Computed values

compound & symmetry & theory & mean shortest distance from Au to any other atom [Å] \\
\hline
AuCNS & C2/c & r2SCAN & 1.994 \\